unsupported 8-cation-layer ZrO₂ (111) slab cleaved from the monoclinic P21/c phase, clean surface by r2SCAN+rVV10 (remark: not checked against measurements) => cation interlayer distance d_1,2, counted from the surface and averaged over the two sides of the slab 2.833 angstrom, cation interlayer distance d_2,3, counted from the surface and averaged over the two sides of the slab 2.844 angstrom, cation interlayer distance d_3,4, counted from the surface and averaged over the two sides of the slab 2.842 angstrom, cation interlayer distance d_4,5, counted from the surface and averaged over the two sides of the slab 2.841 angstrom
freestanding HfO₂ membrane with (011) faces and 12 cation layers, derived from the polar oIII polymorph (Pca2_1), spontaneous polarization along c, positive termination takes up 1 OH⁻ and negative termination 1 H⁺, both per 37 Å² by r2SCAN+rVV10 (remark: not checked against measurements) => separation of cation layers 1 and 2 (layer 1 at the face with positive polarization charge) 1.382 angstrom, separation of cation layers 2 and 3 (layer 1 at the face with positive polarization charge) 1.967 angstrom, separation of cation layers 3 and 4 (layer 1 at the face with positive polarization charge) 1.726 angstrom, separation of cation layers 4 and 5 (layer 1 at the face with positive polarization charge) 1.807 angstrom, separation of cation layers 5 and 6 (layer 1 at the face with positive polarization charge) 1.761 angstrom, separation of cation layers 6 and 7 (layer 1 at the face with positive polarization charge) 1.784 angstrom